Simulation summary

With PBEsol, we obtain for InBi3Sb4O12 in P1 (remark: doubtful: the cell and its end members may not have kept one structure) a mixing enthalpy with respect to Pna21 BiSbO3 and Pna21 InSbO3 of 12.13 meV per atom. With r2SCAN+D4, we obtain for BiIn3O12Sb4 in P1 (remark: doubtful: it includes the strain energy of another functional's geometry) a mixing enthalpy with respect to Pna21 BiSbO3 and Pna21 InSbO3 of 17.58 meV per atom.